DFT results

triclinic V4Os2BeSi in P1 by DFT-r2SCAN => calculated bandgap energy 0.00 eV
tetragonal Ca4MnO5 in P4/nmm by r²SCAN+U => calculated bandgap energy 2.79 eV
Na5Cu3Au2O10 in P-1 by DFT-HSE06 => calculated bandgap energy 2.32 eV
orthorhombic LiHo(CN2)2 in Pnnm by r²SCAN+rVV10 (remark: 4f levels left out) => calculated bandgap energy 3.38 eV